We ran MACE-MPA-0 (machine-learned potential) on AuAl6Si2 (space group P-62m) and found that its lowest optical phonon at the zone centre (negative if imaginary) is 43.28 cm⁻¹.